Relaxed structures from a DFT study of these cases:
- an O vacancy with 2 N in place of 2 O beside it near the interface of Al2SiO5 on GaN(0001)
- an O vacancy near the interface of Al2SiO5 on GaN(0001)

They can include metastable forms and reference structures, such as a clean host or a free molecule. Learned potentials proposed many of the starting structures, and made any amorphous part.

A periodic cell (Al30Ga75H4N77O73Si15), relaxed in r2SCAN:
274
Lattice="11.4785 0 0 -0.4415 11.47 0 0.5053 -0.5656 23.5528" pbc="T T T"
N 3.569 0.928 0.033
N 7.218 8.604 0.048
N 0.979 10.142 0.039
N 0.447 1.67 0.068
N 2.671 3.971 0.084
N 8.048 5.555 0.084
N 10.265 7.851 0.069
N 9.365 10.871 0.082
Ga 8.442 0.725 0.501
Ga 5.369 1.492 0.499
Ga 3.618 7.54 0.532
Ga 10.662 3.012 0.649
Ga 7.548 3.733 0.552
Ga 4.483 4.523 0.584
Ga 1.396 5.304 0.633
Ga 9.854 6.007 0.617
Ga 6.67 6.826 0.631
Ga 5.832 9.835 0.565
Ga 2.801 10.559 0.596
Ga 2.226 2.198 0.693
Ga 0.571 8.335 0.66
Ga 8.917 9.081 0.732
Ga -0.348 11.382 0.723
N 8.46 0.68 2.483
N 5.387 1.437 2.479
N 7.584 3.733 2.517
N 3.605 7.555 2.532
N 5.836 9.872 2.532
N 2.281 2.187 2.617
N 10.675 2.976 2.595
N 4.496 4.494 2.553
N 1.413 5.29 2.586
N 9.811 6.033 2.573
N 6.708 6.802 2.586
N 0.549 8.327 2.593
N 8.934 9.091 2.647
N 2.746 10.611 2.557
N -0.357 11.371 2.64
Ga 6.705 0.178 3.176
Ga 3.635 0.918 3.199
Ga 8.897 2.46 3.179
Ga 5.82 3.221 3.166
Ga 2.739 3.992 3.2
Ga 11.128 4.762 3.222
Ga 8.032 5.518 3.188
Ga 4.934 6.282 3.181
Ga 1.874 7.056 3.236
Ga 10.262 7.806 3.241
Ga 7.143 8.583 3.216
Ga 4.069 9.332 3.182
Ga 0.993 10.108 3.242
Ga 9.338 10.889 3.232
Ga 0.516 1.695 3.253
N 6.717 0.165 5.138
N 8.917 2.446 5.134
N 5.828 3.216 5.123
N 8.041 5.507 5.144
N 4.944 6.275 5.14
N 4.068 9.335 5.147
N 3.629 0.916 5.157
N 0.532 1.68 5.199
N 2.739 3.976 5.159
N 11.134 4.746 5.169
N 1.865 7.048 5.183
N 10.261 7.809 5.19
N 7.151 8.573 5.17
N 0.984 10.105 5.19
N 9.359 10.873 5.178
Ga 11.568 -0.107 5.834
Ga 8.479 0.674 5.805
Ga 5.391 1.442 5.785
Ga 2.308 2.192 5.811
Ga 10.679 2.961 5.795
Ga 7.592 3.72 5.775
Ga 4.509 4.493 5.782
Ga 1.425 5.256 5.798
Ga 9.803 6.017 5.798
Ga 6.708 6.776 5.787
Ga 3.641 7.551 5.801
Ga 0.55 8.324 5.834
Ga 8.919 9.082 5.806
Ga 5.827 9.85 5.799
Ga 2.754 10.604 5.823
N 5.39 1.443 7.732
N 10.694 2.952 7.742
N 7.6 3.704 7.719
N 4.51 4.488 7.735
N 1.432 5.252 7.746
N 9.814 6.007 7.747
N 6.712 6.76 7.741
N 3.646 7.54 7.748
N 11.566 -0.123 7.799
N 8.501 0.663 7.754
N 2.309 2.179 7.78
N 0.566 8.331 7.789
N 8.929 9.066 7.762
N 5.829 9.842 7.755
N 2.751 10.595 7.789
Ga 6.72 0.175 8.352
Ga 3.653 0.904 8.413
Ga 0.524 1.673 8.389
Ga 8.926 2.458 8.401
Ga 5.839 3.228 8.397
Ga 2.756 3.981 8.385
Ga 11.148 4.732 8.361
Ga 8.038 5.475 8.371
Ga 4.947 6.258 8.411
Ga 1.892 7.032 8.392
Ga 10.271 7.794 8.376
Ga 7.155 8.544 8.374
Ga 4.07 9.303 8.431
Ga 9.349 10.839 8.437
Ga 0.993 10.114 8.471
N 6.722 0.197 10.278
N 8.959 2.454 10.338
N 5.823 3.241 10.328
N 11.165 4.721 10.318
N 8.056 5.462 10.308
N 1.906 7.022 10.329
N 10.314 7.771 10.319
N 7.143 8.521 10.318
N 3.661 0.892 10.386
N 0.522 1.657 10.352
N 2.741 3.98 10.352
N 4.944 6.239 10.376
N 4.072 9.269 10.387
N 9.322 10.805 10.428
N 0.991 10.137 10.486
Ga 9.816 5.991 10.849
Ga 2.303 2.178 10.87
Ga 1.432 5.266 10.945
Ga 6.725 6.724 10.917
Ga 0.593 8.29 10.942
Ga 5.851 9.854 10.885
Ga 11.505 -0.096 11.043
Ga 8.459 0.689 10.955
Ga 5.429 1.453 10.957
Ga 10.7 2.957 10.956
Ga 4.507 4.476 11.018
Ga 8.91 8.969 11.02
Ga 3.645 7.494 11.126
Ga 2.826 10.574 11.105
Ga 7.599 3.713 11.187
H 8.959 8.508 12.484
O 5.996 10.311 12.6
O 2.27 2.089 12.738
O 9.792 5.646 12.727
O 6.833 6.358 12.745
O 8.401 1.061 12.833
O 5.507 1.809 12.849
O 1.022 8.172 12.752
O 11.156 0.344 12.904
O 11.107 3.108 12.87
O 4.186 4.183 12.897
O 1.174 5.421 12.851
O 3.574 7.051 12.917
O 3.317 10.488 12.875
Al 7.209 2.323 13.323
Al 0.661 1.761 13.51
Al 11.145 4.771 13.467
Al 3.896 2.252 13.58
Al 8.243 5.591 13.583
Al 2.119 6.641 13.768
Al 9.579 0.181 13.868
O 8.191 10.106 13.944
Si 6.517 10.124 14.067
Si 0.585 8.808 14.179
Al 6.342 7.075 14.347
Si 4.252 4.809 14.424
O 10.521 8.968 14.387
Si 2.928 10.811 14.385
O 1.434 10.131 14.516
O 3.498 0.919 14.659
O 8.173 7.072 14.656
O 6.031 8.711 14.676
Al 8.885 8.69 14.815
N 8.383 4.274 14.912
O 5.484 5.679 14.906
N 7.563 3.019 14.993
O 6.608 -0.169 15.095
O 4.119 3.279 15.087
O 2.886 5.479 15.084
O 1.073 7.465 15.051
O 0.835 1.746 15.18
O 10.986 5.204 15.212
O 9.776 0.739 15.452
O 3.68 10.328 15.827
Si 9.596 4.67 16.03
Al 11.491 6.733 16.426
O 8.683 9.293 16.38
Si 6.897 2.645 16.522
Al 5.751 -0.315 16.6
Al 1.202 1.02 16.644
O 5.55 1.634 16.629
Al 3.882 2.373 16.644
O 10.037 3.341 16.904
O 0.867 10.739 16.917
Al 9.557 1.341 16.998
O 1.625 3.566 17.037
Al 2.704 5.008 16.953
O 9.629 6.075 16.951
O 2.862 1.079 17.287
O 6.709 4.002 17.329
O 11.185 8.24 17.282
O 1.403 6.194 17.399
Al 2.75 10.7 17.366
O 7.858 1.671 17.505
O 4.027 3.871 17.661
O 3.847 6.608 17.677
O 6.667 6.824 17.692
O 6.582 10.164 17.702
Al 11.616 3.307 17.807
Si 8.191 9.725 17.798
O 11.34 1.438 17.933
Si 0.443 9.491 17.896
O 2.071 9.084 18.119
O 9.407 -0.261 18.216
Al 8.372 6.74 18.215
O 4.31 10.924 18.173
Al 2.373 7.336 18.412
Si 5.278 6.921 18.489
Al 5.537 4.093 18.607
O 8.45 8.456 18.777
O 4.961 8.347 19.218
Al 5.486 10.091 19.182
O 11.269 10.187 19.17
Al 10.784 0.146 19.26
O 11.237 4.18 19.254
O 8.747 5.362 19.315
Al 7.518 1.739 19.37
O 9.11 2.598 19.523
O 5.347 5.61 19.529
O 6.137 2.778 19.615
Si 9.674 4.151 19.742
O 7.133 0.062 19.927
O 2.044 6.987 20.027
O 10.655 0.91 20.901
O 5.349 10.04 21.054
O 1.707 -0.355 21.299
O 1.373 2.582 21.307
O 2.31 4.735 21.286
O 9.374 7.303 21.304
O 6.333 7.503 21.329
O 2.91 9.077 21.347
O 8.034 9.846 21.343
O 7.604 1.945 21.351
O 4.564 2.588 21.418
O 10.05 3.857 21.358
Al 9.388 2.152 21.532
Si 6.191 2.913 21.522
O 6.638 4.46 21.469
Al 5.636 5.883 21.494
O 0.285 6.048 21.476
Si 2.385 6.366 21.474
O 4.022 6.704 21.485
Al 4.585 8.462 21.524
O 0.209 8.665 21.456
Si 6.756 10.807 21.468
Al 0.423 4.248 21.561
Al 7.911 8.132 21.706
Al 0.796 1.005 21.77
Al 3.013 3.212 21.793
Si 1.499 9.609 21.815
Si 10.858 7.331 21.867
H 4.025 0.365 22.565
H 8.525 5.002 22.617
H 9.877 10.224 22.616
N 7.165 -0.343 23.248
N 9.442 1.933 23.428
N 6.285 2.694 23.421
N 2.298 6.529 23.364
N 11.672 4.178 23.512
N 5.453 5.72 23.518
N 4.613 8.746 23.488

A periodic cell (Al30Ga75H4N77O73Si15, charge +1, net moment 1 μB), relaxed in r2SCAN:
274
Lattice="11.4785 0 0 -0.4415 11.47 0 0.5053 -0.5656 23.5528" pbc="T T T"
N 3.583 0.906 0.04
N 11.197 4.727 -0.001
N 7.229 8.603 0.035
N 0.983 10.126 0.049
N 0.472 1.653 0.053
N 2.715 3.946 0.085
N 8.082 5.544 0.081
N 10.281 7.843 0.073
N 9.37 10.869 0.071
Ga 8.441 0.725 0.472
Ga 5.378 1.483 0.511
Ga 7.574 3.718 0.536
Ga 10.684 2.985 0.645
Ga 4.53 4.489 0.571
Ga 1.439 5.279 0.643
Ga 9.879 6 0.619
Ga 6.707 6.822 0.621
Ga 3.645 7.504 0.554
Ga 5.844 9.826 0.565
Ga 2.811 10.536 0.594
Ga 2.242 2.179 0.684
Ga 0.585 8.32 0.664
Ga 8.927 9.078 0.712
Ga -0.341 11.375 0.711
N 8.469 0.681 2.477
N 5.397 1.437 2.499
N 7.601 3.73 2.522
N 5.849 9.867 2.541
N 2.297 2.18 2.618
N 10.692 2.966 2.602
N 4.522 4.482 2.558
N 1.439 5.277 2.598
N 9.83 6.028 2.583
N 6.731 6.797 2.59
N 3.626 7.541 2.552
N 0.568 8.319 2.601
N 8.948 9.091 2.639
N 2.761 10.604 2.564
N -0.344 11.369 2.636
Ga 6.718 0.174 3.165
Ga 3.647 0.912 3.195
Ga 0.534 1.689 3.244
Ga 8.911 2.456 3.169
Ga 5.842 3.217 3.169
Ga 2.764 3.981 3.194
Ga 11.149 4.753 3.21
Ga 8.051 5.511 3.181
Ga 4.957 6.27 3.172
Ga 1.892 7.047 3.234
Ga 10.277 7.808 3.226
Ga 7.159 8.582 3.2
Ga 4.085 9.324 3.176
Ga 1.006 10.105 3.228
Ga 9.349 10.892 3.21
N 6.726 0.169 5.142
N 8.926 2.455 5.148
N 4.958 6.274 5.146
N 3.641 0.921 5.165
N 0.549 1.687 5.201
N 5.845 3.221 5.15
N 2.758 3.977 5.165
N 11.152 4.749 5.168
N 8.055 5.509 5.161
N 1.881 7.048 5.186
N 10.277 7.818 5.183
N 7.162 8.58 5.164
N 4.08 9.335 5.154
N 0.998 10.111 5.184
N 9.37 10.885 5.168
Ga 11.583 -0.101 5.813
Ga 8.486 0.676 5.784
Ga 5.4 1.44 5.777
Ga 2.324 2.2 5.807
Ga 10.697 2.966 5.775
Ga 7.606 3.727 5.778
Ga 4.519 4.501 5.779
Ga 1.444 5.259 5.787
Ga 9.828 6.027 5.77
Ga 6.716 6.789 5.764
Ga 3.654 7.551 5.797
Ga 0.571 8.331 5.812
Ga 8.931 9.093 5.774
Ga 5.837 9.853 5.785
Ga 2.766 10.607 5.809
N 5.394 1.448 7.745
N 10.706 2.965 7.743
N 1.445 5.261 7.743
N 9.84 6.031 7.734
N 6.714 6.785 7.734
N 8.936 9.091 7.733
N 11.582 -0.106 7.786
N 8.498 0.673 7.752
N 2.324 2.199 7.789
N 7.61 3.724 7.787
N 4.513 4.505 7.757
N 3.658 7.54 7.757
N 0.59 8.346 7.771
N 5.838 9.854 7.755
N 2.766 10.607 7.783
Ga 11.169 4.748 8.348
Ga 8.066 5.55 8.303
Ga 10.29 7.838 8.325
Ga 6.721 0.177 8.352
Ga 3.649 0.91 8.412
Ga 0.543 1.684 8.374
Ga 8.964 2.439 8.352
Ga 5.805 3.226 8.357
Ga 2.753 4.002 8.404
Ga 4.962 6.275 8.423
Ga 1.896 7.038 8.392
Ga 7.174 8.568 8.354
Ga 4.076 9.31 8.413
Ga 1.009 10.126 8.449
Ga 9.366 10.858 8.401
N 6.711 0.201 10.296
N 0.522 1.69 10.338
N 11.173 4.743 10.305
N 8.088 5.542 10.301
N 1.894 7.027 10.333
N 10.314 7.845 10.255
N 7.176 8.542 10.301
N 3.66 0.914 10.392
N 8.961 2.46 10.388
N 5.82 3.252 10.382
N 2.746 4.01 10.384
N 4.975 6.252 10.408
N 4.078 9.275 10.372
N 9.331 10.868 10.377
N 1.01 10.164 10.469
Ga 7.616 3.754 10.6
Ga 9.89 6.075 10.791
Ga 2.3 2.2 10.879
Ga 0.589 8.322 10.92
Ga 5.851 9.839 10.859
Ga 11.522 -0.072 11.001
Ga 8.442 0.668 10.976
Ga 5.416 1.437 10.981
Ga 10.737 2.997 10.977
Ga 1.42 5.287 11.025
Ga 6.733 6.787 10.958
Ga 8.938 9.037 10.988
Ga 4.483 4.518 11.077
Ga 3.63 7.511 11.114
Ga 2.837 10.581 11.107
H 9.077 8.817 12.495
O 6.136 10.14 12.6
O 2.234 2.121 12.739
O 9.964 6.009 12.653
O 0.92 8.18 12.728
O 6.961 6.494 12.802
O 11.148 0.351 12.852
O 8.316 0.876 12.868
O 5.453 1.72 12.872
O 11.087 3.15 12.86
O 1.131 5.398 12.927
O 3.551 7.029 12.882
O 3.426 10.44 12.853
O 4.208 4.141 12.951
Al 0.626 1.791 13.513
Al 3.84 2.283 13.612
Al 10.994 4.813 13.558
Al 8.491 6.038 13.595
Al 9.629 0.053 13.817
Al 2.146 6.603 13.794
Al 6.878 1.325 13.863
Si 0.602 8.868 14.148
Si 6.508 9.966 14.105
O 8.166 10.036 14.171
O 1.386 10.256 14.332
Si 2.926 10.815 14.329
N 8.998 4.526 14.486
Si 4.273 4.771 14.492
Al 6.352 7.071 14.467
O 10.552 8.976 14.52
O 3.493 0.904 14.603
O 8.158 7.286 14.811
O 5.885 8.683 14.81
O 5.542 5.621 14.896
O 6.467 -0.153 14.95
N 7.5 2.478 15.124
O 2.938 5.508 15.121
O 1.271 7.625 15.054
O 0.823 1.755 15.181
O 4.092 3.258 15.167
Al 8.984 8.806 15.197
O 11.171 5.442 15.342
O 9.859 0.721 15.359
O 3.609 10.293 15.789
Si 9.69 4.869 15.984
Al 9.034 1.966 16.133
Al 0.298 6.825 16.379
Al 5.605 -0.353 16.643
Al 0.988 0.818 16.583
Si 6.635 2.531 16.594
O 5.314 1.532 16.732
O 10.064 3.394 16.669
O 8.839 9.585 16.678
Al 3.534 2.426 16.773
O 0.747 10.547 16.759
O 1.758 3.536 16.969
O 9.362 6.067 16.981
Al 2.788 5.047 17.054
O 2.67 0.953 17.231
O 6.517 3.974 17.221
O 11.113 8.126 17.302
Al 2.616 10.633 17.329
O 7.79 1.665 17.465
O 1.497 6.215 17.461
Al 11.66 3.2 17.666
O 3.869 6.573 17.707
O 6.621 6.791 17.684
O 6.468 10.174 17.717
O 3.982 3.839 17.83
Si 0.314 9.435 17.889
O 11.451 1.422 17.956
Si 8.101 9.816 18.061
O 1.96 9.062 18.154
O 4.151 10.822 18.172
Al 8.293 6.696 18.302
Si 5.278 6.89 18.538
Al 2.437 7.371 18.493
Al 5.549 4.042 18.674
O 9.089 -0.248 18.755
O 8.271 8.415 18.885
O 11.19 4.203 18.993
O 11.131 10.241 19.072
Al 10.696 0.27 19.195
O 4.884 8.307 19.25
Al 5.341 10.089 19.235
Al 7.643 1.571 19.317
O 8.715 5.32 19.383
O 9.151 2.565 19.514
O 6.297 2.747 19.607
O 5.38 5.577 19.57
Si 9.718 4.12 19.672
O 6.838 0.07 19.969
O 2.07 6.946 20.068
O 10.716 0.924 20.91
O 5.28 9.971 21.124
O 1.761 -0.391 21.287
O 1.435 2.567 21.318
O 10.18 3.824 21.279
O 2.324 4.721 21.335
O 9.382 7.321 21.31
O 6.343 7.469 21.338
O 7.961 9.882 21.336
O 7.68 1.839 21.357
O 4.628 2.617 21.358
O 0.208 8.658 21.443
O 2.902 8.973 21.4
Al 9.455 2.137 21.5
Si 6.279 2.865 21.456
O 6.71 4.422 21.487
Al 5.686 5.834 21.518
O 0.294 6.028 21.499
Si 2.417 6.349 21.519
O 4.056 6.64 21.526
Si 6.664 10.813 21.482
Al 0.478 4.231 21.635
Al 4.593 8.392 21.576
Al 0.845 0.981 21.735
Al 7.909 8.158 21.665
Al 3.071 3.195 21.783
Si 1.507 9.577 21.822
Si 10.867 7.318 21.864
H 4.044 0.34 22.571
H 8.554 4.995 22.612
H 9.889 10.231 22.604
N 7.144 -0.362 23.276
N 9.471 1.933 23.423
N 6.323 2.66 23.408
N 2.319 6.508 23.397
N 5.491 5.693 23.538
N 4.622 8.708 23.528

A periodic cell (Al30Ga75H4N77O73Si15, charge +4), relaxed in r2SCAN:
274
Lattice="11.4785 0 0 -0.4415 11.47 0 0.5053 -0.5656 23.5528" pbc="T T T"
N 3.598 0.936 0.03
N 5.817 3.291 0.008
N 7.242 8.599 0.046
N 0.996 10.146 0.029
N 0.469 1.675 0.058
N 2.73 3.961 0.058
N 8.081 5.557 0.083
N 10.287 7.851 0.058
N 9.383 10.879 0.073
Ga 8.47 0.731 0.496
Ga 5.385 1.466 0.546
Ga 3.638 7.548 0.542
Ga 7.627 3.755 0.629
Ga 1.439 5.298 0.633
Ga 9.887 6.021 0.629
Ga 6.703 6.831 0.644
Ga 5.856 9.824 0.577
Ga 2.81 10.565 0.6
Ga 2.246 2.2 0.688
Ga 10.687 3.004 0.654
Ga 4.474 4.57 0.674
Ga 0.593 8.338 0.656
Ga 8.944 9.088 0.726
Ga -0.328 11.385 0.716
N 8.477 0.695 2.48
N 5.405 1.447 2.502
N 3.627 7.563 2.534
N 5.855 9.881 2.534
N 2.298 2.196 2.612
N 10.688 2.978 2.598
N 7.612 3.744 2.562
N 4.511 4.507 2.603
N 1.438 5.289 2.581
N 9.83 6.041 2.581
N 6.729 6.806 2.597
N 0.569 8.333 2.588
N 8.953 9.1 2.641
N 2.761 10.62 2.556
N -0.34 11.379 2.632
Ga 6.727 0.183 3.177
Ga 3.643 0.923 3.2
Ga 0.534 1.697 3.246
Ga 8.921 2.46 3.2
Ga 5.84 3.229 3.187
Ga 2.745 3.993 3.217
Ga 11.15 4.767 3.213
Ga 8.057 5.534 3.21
Ga 4.952 6.304 3.197
Ga 1.891 7.063 3.227
Ga 10.283 7.82 3.233
Ga 7.165 8.595 3.21
Ga 4.083 9.344 3.177
Ga 1.007 10.115 3.234
Ga 9.358 10.897 3.22
N 6.728 0.177 5.142
N 4.077 9.349 5.145
N 3.637 0.927 5.159
N 0.544 1.687 5.198
N 8.927 2.456 5.162
N 5.843 3.226 5.15
N 2.747 3.982 5.171
N 11.149 4.755 5.166
N 8.054 5.518 5.174
N 4.953 6.289 5.151
N 1.875 7.058 5.176
N 10.275 7.824 5.185
N 7.163 8.59 5.168
N 0.993 10.117 5.186
N 9.369 10.884 5.171
Ga 11.577 -0.1 5.821
Ga 8.489 0.672 5.792
Ga 5.395 1.443 5.772
Ga 2.316 2.198 5.805
Ga 10.701 2.971 5.776
Ga 7.604 3.73 5.779
Ga 4.513 4.508 5.768
Ga 1.437 5.271 5.785
Ga 9.831 6.035 5.774
Ga 6.712 6.801 5.766
Ga 3.644 7.568 5.787
Ga 0.565 8.337 5.815
Ga 8.933 9.095 5.788
Ga 5.832 9.861 5.784
Ga 2.759 10.614 5.809
N 5.383 1.447 7.734
N 10.706 2.962 7.742
N 4.506 4.504 7.736
N 1.438 5.268 7.741
N 9.838 6.032 7.739
N 6.704 6.79 7.731
N 3.648 7.554 7.738
N 11.564 -0.115 7.801
N 8.501 0.661 7.76
N 2.312 2.188 7.782
N 7.604 3.719 7.788
N 0.577 8.346 7.78
N 8.935 9.081 7.755
N 5.827 9.863 7.752
N 2.751 10.609 7.785
Ga 6.715 0.186 8.339
Ga 8.964 2.431 8.332
Ga 5.791 3.222 8.334
Ga 11.163 4.745 8.333
Ga 8.058 5.552 8.275
Ga 10.288 7.827 8.349
Ga 7.158 8.576 8.34
Ga 3.643 0.909 8.405
Ga 0.534 1.674 8.37
Ga 2.748 3.991 8.363
Ga 4.94 6.278 8.384
Ga 1.897 7.05 8.373
Ga 4.064 9.317 8.404
Ga 9.354 10.842 8.429
Ga 0.998 10.124 8.451
N 6.707 0.222 10.281
N 0.504 1.665 10.344
N 2.744 3.986 10.338
N 11.171 4.73 10.305
N 8.07 5.537 10.277
N 1.911 7.038 10.319
N 10.32 7.805 10.308
N 7.142 8.548 10.293
N 3.65 0.915 10.395
N 8.957 2.453 10.37
N 5.807 3.242 10.363
N 4.938 6.25 10.359
N 4.062 9.285 10.368
N 9.303 10.824 10.448
Ga 7.601 3.741 10.533
N 0.99 10.151 10.486
Ga 9.861 6.028 10.789
Ga 5.833 9.863 10.827
Ga 2.283 2.193 10.853
Ga 10.723 2.977 10.946
Ga 1.447 5.282 10.911
Ga 6.692 6.779 10.868
Ga 0.607 8.307 10.926
Ga 11.504 -0.092 11.019
Ga 8.425 0.678 10.977
Ga 5.406 1.439 10.977
Ga 4.476 4.513 11.018
Ga 8.904 8.977 11.008
Ga 3.643 7.52 11.107
Ga 2.819 10.586 11.091
H 8.902 8.447 12.466
O 5.988 10.304 12.563
O 2.194 2.142 12.727
O 9.792 5.642 12.683
O 6.813 6.407 12.712
O 1.2 5.427 12.829
O 1.022 8.143 12.753
O 11.13 0.351 12.89
O 8.314 1.024 12.888
O 5.426 1.758 12.903
O 11.047 3.118 12.872
O 4.176 4.169 12.88
O 3.607 7.084 12.912
O 3.335 10.495 12.861
Al 11.177 4.785 13.414
Al 0.611 1.775 13.504
Al 8.279 5.83 13.494
Al 3.792 2.271 13.58
Al 2.119 6.687 13.727
Al 9.597 0.138 13.834
Al 6.9 1.513 13.85
O 8.164 10.077 13.94
Si 6.51 10.094 14.01
Si 0.556 8.798 14.163
Al 6.239 7.103 14.33
Si 2.885 10.819 14.35
Si 4.224 4.805 14.401
O 10.489 8.979 14.352
O 1.405 10.124 14.469
O 3.359 0.926 14.631
N 7.726 3.09 14.717
N 8.28 4.2 14.685
O 8.106 7.093 14.698
O 5.987 8.761 14.724
Al 8.877 8.699 14.849
O 6.576 -0.011 14.919
O 5.48 5.657 14.867
O 2.887 5.537 15.049
O 1.018 7.455 15.048
O 4.038 3.286 15.077
O 0.693 1.724 15.191
O 10.901 5.154 15.154
O 9.598 0.743 15.408
O 3.676 10.356 15.788
Si 9.564 4.66 16.036
Al 11.485 6.737 16.437
O 8.681 9.33 16.387
Al 5.668 -0.308 16.567
Al 1.087 0.838 16.564
O 5.377 1.577 16.574
Al 3.53 2.486 16.662
O 9.992 3.272 16.765
O 0.791 10.6 16.839
O 1.763 3.523 16.897
Al 2.743 5.107 16.899
O 9.549 6.061 16.899
Al 9.515 1.307 16.988
O 6.659 4.051 17.011
Si 6.548 2.482 17.246
O 2.718 1.018 17.265
O 1.395 6.177 17.382
O 11.119 8.17 17.359
Al 2.705 10.671 17.364
O 7.831 1.558 17.539
Al 11.671 3.24 17.6
O 4.02 3.971 17.615
O 3.839 6.662 17.631
O 6.644 6.785 17.637
O 6.546 10.239 17.639
O 11.305 1.401 17.844
Si 8.152 9.752 17.798
Si 0.397 9.438 17.923
O 2.037 9.067 18.121
O 9.398 -0.267 18.22
Al 8.338 6.746 18.229
O 4.265 10.932 18.156
Al 5.547 4.317 18.437
Al 2.359 7.334 18.42
Si 5.269 6.996 18.452
O 8.361 8.466 18.763
O 6.109 2.643 18.9
O 11.214 4.178 18.968
O 4.979 8.409 19.153
Al 5.46 10.138 19.179
O 11.258 10.196 19.169
Al 10.773 0.15 19.27
O 8.737 5.322 19.258
Al 7.528 1.727 19.492
O 9.107 2.59 19.495
O 5.348 5.687 19.497
Si 9.74 4.141 19.639
O 7.156 0.07 19.982
O 2.07 6.965 20.021
O 10.674 0.945 20.888
O 5.345 10.039 21.048
O 10.183 3.859 21.242
O 1.713 -0.36 21.278
O 7.547 2.102 21.303
O 1.455 2.58 21.298
O 4.722 2.629 21.323
O 2.372 4.731 21.299
O 9.401 7.267 21.28
O 6.348 7.516 21.318
O 2.918 9.073 21.337
O 8.05 9.82 21.345
O 6.61 4.463 21.379
O 0.225 8.655 21.436
Al 9.43 2.205 21.518
Al 5.638 5.915 21.512
O 0.346 6.04 21.483
Si 2.4 6.367 21.484
O 4.038 6.724 21.486
Si 6.763 10.754 21.497
Al 0.511 4.242 21.635
Al 4.584 8.479 21.566
Al 7.94 8.105 21.707
Al 0.835 1.014 21.759
Si 6.23 2.988 21.85
Al 3.115 3.206 21.758
Si 1.507 9.608 21.806
Si 10.885 7.317 21.857
H 4.066 0.352 22.561
H 8.57 5.009 22.615
H 9.896 10.229 22.607
N 7.185 -0.326 23.244
N 9.448 1.954 23.403
N 2.326 6.526 23.372
N 11.701 4.173 23.534
N 5.484 5.721 23.52
N 4.633 8.756 23.499
